crystal & symmetry & method & bulk modulus [GPa] \\
\hline
tetragonal La4TaN5 & I4, No. 79 & DFT-r2SCAN & 123 \\
Zn15MoO16 & Cm & DFT-r2SCAN & 139 \\
triclinic Cu3(PO4)2 & P-1, No. 2 & DFT-r2SCAN & 76 \\
ScCuSn & P63mc & r2SCAN+rVV10 & 96 \\